Q: What does HSE06 hybrid DFT give for Sc3GaZr3O12 (R3)?
A: The calculated min. direct gap is 5.31 eV and the bandgap calculated with spin–orbit coupling (SOC) is 5.28 eV.